First-principles data

TS1 structure for attack of H₃PO₄ on Ga(OH)₂(H₂O)-AsH₂ (a molecular model of GaAs) leading to Ga–As cleavage in water, 4 further explicit waters, etchant at 1 mol/L, a path on which the metal first binds the new group; at this point: Ga-O forms; ωB97M-V/SMD//B3LYP-D4; Wiberg bond index (WBI) for the Ga-As bond to the departing group 1; IAO charge on the central Ga atom 1.04 e; intrinsic atomic orbital (IAO) charge of the departing arsenic -0.08 e; Wiberg index of the developing Ga···O bond 0.11